Computed values

When the electron-induced loss of a singly charged oxygen cation from gas-phase HONO leaving neutral N(OH) and 2 free electrons (parent molecule: nitrous acid) is calculated with r2SCAN-D4//ωB97X-D3(BJ), the 0 K thermochemical threshold energy is 19.09 eV.

When the gas-phase dissociative ionization e⁻ + ReMe → Re + CH3⁺ + 2 e⁻ is calculated with CCSD(T)//ωB97X-D3(BJ) (remark: not checked against measurements), the 0 K thermochemical threshold energy is 11.73 eV.

We ran ωB97M-V//ωB97X-D3(BJ) on the gas-phase ion-pair formation e⁻ + nPrNH2 → nPr⁺ (rearranged) + NH2⁻ + e⁻ (parent molecule: propylamine) (remark: not checked against measurements) and found that its 0 K thermochemical threshold energy is 10.02 eV.

When the gas-phase ion-pair formation e⁻ + CoMe(CO) → CoMe⁻ + CO⁺ + e⁻ is calculated with ωB97M-V//ωB97X-D3(BJ) (remark: not checked against measurements; a ground state's spin is unsure), the 0 K thermochemical threshold energy is 14.90 eV.

When the gas-phase dissociative ionization e⁻ + NHCl → NH + Cl⁺ + 2 e⁻ is calculated with ωB97M-V//ωB97X-D3(BJ) (remark: not checked against measurements), the 0 K thermochemical threshold energy is 15.67 eV.

We ran ωB97M-V//ωB97X-D3(BJ) on the gas-phase dissociative electron attachment e⁻ + phenol → Ph⁻ + OH (remark: not checked against measurements) and found that its 0 K thermochemical threshold energy is 3.66 eV.

When the dissociative attachment process e + TiCl4(CO) → Cl + TiCl3(CO)⁻ in the gas phase is calculated with r2SCAN-D4//ωB97X-D3(BJ) (remark: not checked against measurements), the 0 K thermochemical threshold energy is 0.67 eV.

We ran CCSD(T)//ωB97X-D3(BJ) on the formation of the SnI⁺/Cl⁻ ion pair in electron collisions with free SnClI molecules (remark: not checked against measurements) and found that its 0 K thermochemical threshold energy is 7.24 eV.

When the gas-phase ion-pair formation e⁻ + InH2(NHtBu) → InH2⁻ + NHtBu⁺ (rearranged) + e⁻ is calculated with r2SCAN-D4//ωB97X-D3(BJ) (remark: not checked against measurements), the 0 K thermochemical threshold energy is 6.53 eV.

We ran PBE0-D3(BJ)//ωB97X-D3(BJ) on the gas-phase DEA reaction e⁻ + OF → O⁻ + F (remark: not checked against measurements) and found that its 0 K thermochemical threshold energy is 0.91 eV.

We ran PBE0-D3(BJ)//ωB97X-D3(BJ) on the gas-phase dissociative electron attachment e⁻ + GeH2(iBu) → GeH2 + iBu⁻ (remark: not checked against measurements) and found that its 0 K thermochemical threshold energy is 2.18 eV.

When the gas-phase dissociative electron attachment e⁻ + InMe(NEt2) → In(NEt2) + CH3⁻ is calculated with r2SCAN-D4//ωB97X-D3(BJ) (remark: not checked against measurements), the 0 K thermochemical threshold energy is 0.83 eV.

We ran ωB97M-V//ωB97X-D3(BJ) on the gas-phase dissociative ionization e⁻ + SiF(NH3) → SiF⁺ + NH3 + 2 e⁻ (remark: not checked against measurements) and found that its 0 K thermochemical threshold energy is 7.90 eV.

When the gas-phase dissociative ionization e⁻ + Ru(EtCp)(CO) → Ru(EtCp)⁺ + CO + 2 e⁻ is calculated with PBE0-D3(BJ)//ωB97X-D3(BJ) (remark: not checked against measurements), the 0 K thermochemical threshold energy is 8.07 eV.

When the gas-phase ion-pair formation e⁻ + W(NtBu)2(NMe2) → W(NtBu)(NMe2)⁻ + NtBu⁺ (rearranged) + e⁻ is calculated with PBE0-D3(BJ)//ωB97X-D3(BJ) (remark: not checked against measurements; a ground state's spin is unsure), the 0 K thermochemical threshold energy is 10.69 eV.

We ran ωB97M-V//ωB97X-D3(BJ) on the dissociative attachment process e + CH3F → F + CH3⁻ in the gas phase (remark: not checked against measurements) and found that its 0 K thermochemical threshold energy is 4.67 eV.

When the gas-phase dissociative ionization e⁻ + SnCl2(OtBu) → SnCl(OtBu)⁺ + Cl + 2 e⁻ is calculated with r2SCAN-D4//ωB97X-D3(BJ) (remark: not checked against measurements), the 0 K thermochemical threshold energy is 10.78 eV.

We ran r2SCAN-D4//ωB97X-D3(BJ) on the dissociation of an isolated SnOF molecule into SnO and F⁻ upon capture of a free electron (remark: not checked against measurements) and found that its 0 K thermochemical threshold energy is -0.13 eV.

We ran r2SCAN-D4//ωB97X-D3(BJ) on the gas-phase dissociative electron attachment e⁻ + AlF3(SMe2) → AlF2(SMe2) + F⁻ (remark: not checked against measurements) and found that its 0 K thermochemical threshold energy is 3.59 eV.

When the gas-phase dissociative ionization e⁻ + HfCl2(OEt) → HfCl(OEt)⁺ + Cl + 2 e⁻ is calculated with B2GP-PLYP-D3(BJ)//ωB97X-D3(BJ) (remark: not checked against measurements), the 0 K thermochemical threshold energy is 11.83 eV.

When the formation of the AsO⁺/F⁻ ion pair in electron collisions with free AsOF molecules is calculated with PBE0-D3(BJ)//ωB97X-D3(BJ) (remark: not checked against measurements), the 0 K thermochemical threshold energy is 10.00 eV.

When the dissociation of an isolated CH2FBr molecule into CHFBr and H⁻ upon capture of a free electron is calculated with CCSD(T)//ωB97X-D3(BJ) (remark: not checked against measurements), the 0 K thermochemical threshold energy is 3.51 eV.

We ran B2GP-PLYP-D3(BJ)//ωB97X-D3(BJ) on the gas-phase dissociative ionization e⁻ + BiMe2 → BiMe⁺ + CH3 + 2 e⁻ (remark: not checked against measurements) and found that its 0 K thermochemical threshold energy is 9.15 eV.

When the reaction GaFBr2(g) + e⁻ → GaFBr⁺(g) + Br(g) + 2e⁻ is calculated with CCSD(T)//ωB97X-D3(BJ) (remark: not checked against measurements), the 0 K thermochemical threshold energy is 11.95 eV.

We ran B2GP-PLYP-D3(BJ)//ωB97X-D3(BJ) on the gas-phase dissociative electron attachment e⁻ + MoCl(OMe) → Mo(OMe) + Cl⁻ (remark: not checked against measurements) and found that its 0 K thermochemical threshold energy is 0.86 eV.

When the gas-phase dissociative ionization e⁻ + FeF(CO)3 → Fe(CO)3 + F⁺ + 2 e⁻ is calculated with B2GP-PLYP-D3(BJ)//ωB97X-D3(BJ) (remark: not checked against measurements; a ground state's spin is unsure; spin-contaminated), the 0 K thermochemical threshold energy is 21.27 eV.

When the gas-phase dissociative electron attachment e⁻ + tBuBr → CH3CBrCH3 + CH3⁻ (parent molecule: tert-butyl bromide) is calculated with B2GP-PLYP-D3(BJ)//ωB97X-D3(BJ) (remark: not checked against measurements), the 0 K thermochemical threshold energy is 3.67 eV.

We ran r2SCAN-D4//ωB97X-D3(BJ) on the gas-phase dissociative electron attachment e⁻ + TaF5(py) → TaF4(py)⁻ + F (py: pyridine) (remark: not checked against measurements; a ground state's spin is unsure) and found that its 0 K thermochemical threshold energy is 5.14 eV.

We ran r2SCAN-D4//ωB97X-D3(BJ) on the gas-phase dissociative ionization e⁻ + Si(CH2Ph)F3 → Si(CH2Ph)F2 + F⁺ + 2 e⁻ (remark: not checked against measurements) and found that its 0 K thermochemical threshold energy is 24.36 eV.

When the gas-phase ion-pair formation e⁻ + TiO(OH) → Ti(OH)⁺ + O⁻ + e⁻ is calculated with ωB97M-V//ωB97X-D3(BJ) (remark: not checked against measurements; unsure, as CCSD(T) disagrees), the 0 K thermochemical threshold energy is 11.70 eV.

When the gas-phase dissociative electron attachment e⁻ + Zn(allyl)Cl → ZnCl + allyl⁻ is calculated with B2GP-PLYP-D3(BJ)//ωB97X-D3(BJ) (remark: not checked against measurements), the 0 K thermochemical threshold energy is 2.01 eV.

When the gas-phase dissociative ionization e⁻ + Co(CO)(NO)(NCMe) → Co(CO)(NCMe) + NO⁺ + 2 e⁻ (NCMe: acetonitrile) is calculated with ωB97M-V//ωB97X-D3(BJ) (remark: not checked against measurements; the double hybrid and the other functionals disagree; spin-contaminated), the 0 K thermochemical threshold energy is 10.83 eV.